{"compound": "ZnO", "space_group": "R3m", "system": "under biaxial strain of -1% in the (10-10) plane", "method": "PBEsol+D3", "calculated minimum direct band gap [eV]": 0.836, "experiment": "unstrained ZnO (P63mc): band gap 3.2 eV (300 K)"}
{"compound": "ordered GaP0.5As0.5", "space_group": "Cm", "system": "under biaxial strain of +3% in the (010) plane, other dimensions fixed", "method": "evGW0@r2SCAN", "calculated minimum direct band gap [eV]": 1.623, "experiment": "GaP0.5As0.5 (alloy, F-43m): smallest direct gap 2.04 eV (polycrystal, 1e+17 carriers per cm³, 300 K, electroreflectance)"}
{"compound": "C10H20MgO12", "space_group": "P-1", "method": "DD-r2SCANH", "calculated minimum direct band gap [eV]": 6.185}
{"compound": "NbKSe2", "space_group": "P63/mmc", "method": "DFT-HSE06", "calculated minimum direct band gap [eV]": 1.422}